Calculated properties

formula  case  theory  remark  result
amorphous indium gallium zinc oxide with an atomic ratio of In:Ga:Zn = 3:1:1  O atom (bonded to 1 In and 2 Ga; to 2 In and 1 Ga without the defect; 3.62 Å from the defect) at an O vacancy with one H 2.2 Å away (charge -1; as H on metal; the missing O was bonded to 2 In and 1 Zn; the metals nearest to the vacant site are In at 1.6 Å, Zn at 1.7 Å, In at 2.4 Å, Ga at 3.3 Å and In at 3.5 Å)  LAK on r2SCAN geometries  such values missed their lab check; a learned potential made the glass; it may ionize in a larger cell; metals trap two of the electrons, and in HSE06 such forms are almost never as stable as charge +1  ¹⁷O NMR quadrupolar coupling parameter C_Q 3.08 MHz
amorphous indium gallium zinc oxide with an atomic ratio of In:Ga:Zn = 5:1:3  O atom (bonded to 2 In and 1 Zn; 3.02 Å from the defect) at an O vacancy holding two H (charge +2; as one H on metal and a hydroxyl; the missing O was bonded to 2 In, 1 Ga and 1 Zn; nearest metals In at 2.2 Å, Zn at 2.2 Å, In at 2.3 Å, Ga at 2.3 Å and In at 3.4 Å)  DFT (r2SCAN)  such values missed their lab check; a learned potential made the glass  ¹⁷O NMR quadrupolar coupling parameter C_Q 4.94 MHz; electric-field-gradient (EFG) asymmetry η 0.59
amorphous ternary oxide containing indium and zinc in a mole ratio of 2 to 1  O atom (bonded to 2 In and 1 Zn; to 3 In and 1 Zn without the defect; 1.77 Å from the defect) at interstitial H (charge +1; as a hydroxyl; nearest metals Zn at 2.4 Å, In at 2.6 Å, In at 2.7 Å, In at 2.7 Å and Zn at 3.0 Å)  HSE06 on r2SCAN geometries  such values missed their lab check; a learned potential made the glass; includes a lasting rearrangement of the glass  ¹⁷O NMR quadrupolar coupling parameter C_Q 4.41 MHz
amorphous ternary oxide containing gallium and zinc in a mole ratio of 2 to 1  O atom (of a hydroxyl; neighbours Ga at 1.87 Å (which has 4 O), Zn at 2.06 Å (4 O), Ga at 2.32 Å (6 O); H at 0.979 Å; 0.98 Å from the defect) at an O vacancy holding two H (charge +2; as one H on metal and a hydroxyl; the missing O was bonded to 2 Ga and 1 Zn; nearest metals Ga at 1.7 Å, Zn at 2.0 Å, Ga at 2.5 Å, Zn at 2.9 Å and Ga at 3.1 Å)  LAK on r2SCAN geometries  such values missed their lab check; a learned potential made the glass; includes a lasting rearrangement of the glass  ¹⁷O NMR quadrupolar coupling parameter C_Q -5.91 MHz; electric-field-gradient (EFG) asymmetry η 0.32
amorphous ternary oxide containing gallium and zinc in a mole ratio of 1 to 1  O atom (bonded to 2 Ga and 2 Zn; 2.48 Å from the defect) at an O vacancy (charge 0; the missing O was bonded to 1 Ga and 2 Zn; nearest metals Ga at 1.5 Å, Zn at 1.8 Å, Zn at 2.1 Å, Ga at 2.8 Å and Ga at 3.3 Å)  DFT (r2SCAN)  such values missed their lab check; a learned potential made the glass  ¹⁷O NMR quadrupolar coupling parameter C_Q 1.80 MHz; electric-field-gradient (EFG) asymmetry η 0.58
amorphous ternary oxide containing gallium and zinc in a mole ratio of 1 to 2  O atom (bonded to 1 Ga and 3 Zn at 1.87 to 2.15 Å) (the lower in coupling of 2 such), defect-free, quenched sample 5  r2SCAN with semicore states  such values missed their lab check; a learned potential made the glass  ¹⁷O NMR quadrupolar coupling parameter C_Q -3.46 MHz
amorphous indium gallium zinc oxide with an atomic ratio of In:Ga:Zn = 1:2:1  O atom (bonded to 1 Ga and 2 Zn; 3.65 Å from the defect) at an O vacancy holding one H (charge +1; as H on metal; the missing O was bonded to 1 In, 1 Ga and 1 Zn; nearest metals Ga at 1.8 Å, Zn at 2.3 Å, In at 2.6 Å, Ga at 3.2 Å and Zn at 3.3 Å)  DFT (r2SCAN)  such values missed their lab check; a learned potential made the glass  ¹⁷O NMR quadrupolar coupling parameter C_Q 5.16 MHz; electric-field-gradient (EFG) asymmetry η 0.17
amorphous indium gallium zinc oxide with an atomic ratio of In:Ga:Zn = 2:1:3  O atom (bonded to 4 In and 1 Zn at 2.10 to 2.53 Å), defect-free, quenched sample 7  r2SCAN with semicore states  such values missed their lab check; a learned potential made the glass  ¹⁷O NMR quadrupolar coupling parameter C_Q -0.82 MHz
amorphous ternary oxide containing indium and gallium in a mole ratio of 1 to 1  O atom (bonded to 2 In and 2 Ga; 2.74 Å from the defect) at interstitial H (charge -1; as a hydroxyl; nearest metals Ga at 2.3 Å, Ga at 2.6 Å, In at 2.6 Å, Ga at 2.6 Å and In at 2.7 Å)  HSE06 on r2SCAN geometries  such values missed their lab check; a learned potential made the glass; metals trap two of the electrons, and in HSE06 such forms are almost never as stable as charge +1; includes a lasting rearrangement of the glass  ¹⁷O NMR quadrupolar coupling parameter C_Q -2.02 MHz
amorphous ternary oxide containing indium and gallium in a mole ratio of 3 to 1  O atom (bonded to 2 In and 2 Ga; 3.94 Å from the defect) at interstitial H (charge -1; as H on metal; nearest metals Ga at 1.7 Å, In at 2.3 Å, Ga at 2.9 Å, Ga at 3.2 Å and In at 3.3 Å)  HSE06 on r2SCAN geometries  such values missed their lab check; a learned potential made the glass; usually not the lowest form at this charge  ¹⁷O NMR quadrupolar coupling parameter C_Q -2.53 MHz
amorphous indium gallium zinc oxide with an atomic ratio of In:Ga:Zn = 2:1:2  O atom (bonded to 2 In, 1 Ga and 1 Zn; to 1 In, 1 Ga and 1 Zn without the defect; 2.66 Å from the defect) at an O vacancy holding one H (charge -1; as H on metal; the missing O was bonded to 2 In and 1 Ga; nearest metals Ga at 1.6 Å, In at 1.6 Å, In at 2.8 Å, Ga at 3.2 Å and Zn at 3.5 Å)  HSE06 on r2SCAN geometries  such values missed their lab check; a learned potential made the glass; it may ionize in a larger cell; metals trap two of the electrons, and in HSE06 such forms are almost never as stable as charge +1  ¹⁷O NMR quadrupolar coupling parameter C_Q 1.10 MHz
amorphous In-Ga-Zn oxide (In:Ga:Zn = 1:1:2)  O atom (bonded to 1 In, 1 Ga and 1 Zn; 3.14 Å from the defect) at an O vacancy (charge 0; the missing O was bonded to 2 In and 1 Ga; nearest metals Ga at 1.5 Å, In at 1.7 Å, In at 2.2 Å, Ga at 3.3 Å and Ga at 3.5 Å)  DFT (r2SCAN)  such values missed their lab check; a learned potential made the glass  ¹⁷O NMR quadrupolar coupling parameter C_Q 5.17 MHz; electric-field-gradient (EFG) asymmetry η 0.35
amorphous indium gallium zinc oxide with an atomic ratio of In:Ga:Zn = 1:3:2  O atom (bonded to 2 Ga and 1 Zn; 2.87 Å from the defect) at an O vacancy (charge 0; the missing O was bonded to 2 Ga and 1 Zn; nearest metals Ga at 1.7 Å, Ga at 1.7 Å, Zn at 2.8 Å, Ga at 3.2 Å and Ga at 3.3 Å)  HSE06 on r2SCAN geometries  such values missed their lab check; a learned potential made the glass  ¹⁷O NMR quadrupolar coupling parameter C_Q 5.42 MHz
amorphous ternary oxide containing indium and zinc in a mole ratio of 1 to 2  O atom (bonded to 4 Zn; 3.14 Å from the defect) at an O vacancy (charge 0; the missing O was bonded to 1 In and 2 Zn; nearest metals Zn at 1.6 Å, Zn at 1.6 Å, In at 1.9 Å, Zn at 3.3 Å and Zn at 3.4 Å)  HSE06 on r2SCAN geometries  such values missed their lab check; a learned potential made the glass  ¹⁷O NMR quadrupolar coupling parameter C_Q 2.43 MHz
amorphous In-Zn oxide (In:Zn = 5:1)  O atom (bonded to 2 In and 1 Zn at 1.93 to 2.11 Å), defect-free, quenched sample 7  r2SCAN with semicore states  such values missed their lab check; a learned potential made the glass  ¹⁷O NMR quadrupolar coupling parameter C_Q 5.60 MHz
amorphous indium gallium zinc oxide with an atomic ratio of In:Ga:Zn = 2:3:1  O atom (bonded to 1 In, 1 Ga and 2 Zn; 3.37 Å from the defect) at an O vacancy holding two H (charge +2; as one H on metal and a hydroxyl; the missing O was bonded to 1 In, 2 Ga and 1 Zn; nearest metals Ga at 1.8 Å, Ga at 2.3 Å, In at 2.4 Å, Zn at 2.8 Å and Ga at 3.4 Å)  LAK on r2SCAN geometries  such values missed their lab check; a learned potential made the glass  ¹⁷O NMR quadrupolar coupling parameter C_Q 0.85 MHz
amorphous ternary oxide containing indium and gallium in a mole ratio of 2 to 1  O atom (bonded to 1 In and 2 Ga at 1.85 to 2.09 Å), defect-free, quenched sample 3  r2SCAN with semicore states  such values missed their lab check; a learned potential made the glass  ¹⁷O NMR quadrupolar coupling parameter C_Q 6.07 MHz
amorphous ternary oxide containing indium and gallium in a mole ratio of 1 to 5  O atom (neighbours Ga at 1.93 Å (which has 4 O), Ga at 1.96 Å (4 O), Ga at 2.00 Å (5 O); 1.98 Å from the defect) at an O vacancy (charge +2; the missing O was bonded to 3 Ga; nearest metals Ga at 1.8 Å, Ga at 2.0 Å, Ga at 2.3 Å, Ga at 2.5 Å and Ga at 3.2 Å)  LAK on r2SCAN geometries  such values missed their lab check; a learned potential made the glass; includes a lasting rearrangement of the glass  ¹⁷O NMR quadrupolar coupling parameter C_Q 4.70 MHz; electric-field-gradient (EFG) asymmetry η 0.87
amorphous Ga2O3  O atom (bonded to 3 Ga; 2.55 Å from the defect) at an O vacancy holding one H (charge -1; as H on metal; the missing O was bonded to 3 Ga; nearest metals Ga at 1.4 Å, Ga at 1.7 Å, Ga at 2.1 Å, Ga at 3.1 Å and Ga at 3.5 Å)  LAK on r2SCAN geometries  such values missed their lab check; a learned potential made the glass; metals trap two of the electrons  ¹⁷O NMR quadrupolar coupling parameter C_Q 4.72 MHz
amorphous In-Ga oxide (In:Ga = 1:2)  O atom (bonded to 1 In and 2 Ga; 3.39 Å from the defect) at an O vacancy holding one H (charge +1; as H on metal; the missing O was bonded to 1 In and 3 Ga; nearest metals Ga at 1.9 Å, Ga at 1.9 Å, Ga at 2.4 Å, In at 2.7 Å and Ga at 3.2 Å)  LAK on r2SCAN geometries  such values missed their lab check; a learned potential made the glass  ¹⁷O NMR quadrupolar coupling parameter C_Q 5.28 MHz
amorphous indium gallium zinc oxide with an atomic ratio of In:Ga:Zn = 3:2:1  O atom (bonded to 2 In and 1 Ga; 2.96 Å from the defect) at interstitial H (charge -1; as H on metal; nearest metals In at 1.9 Å, In at 2.2 Å, In at 2.7 Å, In at 2.8 Å and Ga at 2.9 Å)  HSE06 on r2SCAN geometries  such values missed their lab check; a learned potential made the glass; usually not the lowest form at this charge  ¹⁷O NMR quadrupolar coupling parameter C_Q 5.15 MHz
amorphous ternary oxide containing indium and zinc in a mole ratio of 1 to 5  O atom (bonded to 1 In and 3 Zn; 3.72 Å from the defect) at an O vacancy (charge +2; the missing O was bonded to 4 Zn; nearest metals Zn at 1.9 Å, Zn at 2.0 Å, Zn at 2.1 Å, Zn at 2.9 Å and Zn at 3.3 Å)  DFT (r2SCAN)  such values missed their lab check; a learned potential made the glass  ¹⁷O NMR quadrupolar coupling parameter C_Q 1.25 MHz; electric-field-gradient (EFG) asymmetry η 0.70
In2O3 in the amorphous phase  O atom (bonded to 3 In; 3.02 Å from the defect) at an O vacancy holding one H (charge +1; as H on metal; the missing O was bonded to 4 In; nearest metals In at 2.0 Å, In at 2.1 Å, In at 2.2 Å, In at 2.9 Å and In at 3.5 Å)  LAK on r2SCAN geometries  such values missed their lab check; a learned potential made the glass  ¹⁷O NMR quadrupolar coupling parameter C_Q 5.12 MHz
amorphous ternary oxide containing indium and zinc in a mole ratio of 1 to 3  O atom (bonded to 4 Zn; 3.39 Å from the defect) at an O vacancy (charge +2; the missing O was bonded to 1 In and 3 Zn; nearest metals Zn at 2.2 Å, Zn at 2.2 Å, In at 2.6 Å, Zn at 2.6 Å and Zn at 3.5 Å)  LAK on r2SCAN geometries  such values missed their lab check; a learned potential made the glass  ¹⁷O NMR quadrupolar coupling parameter C_Q 3.41 MHz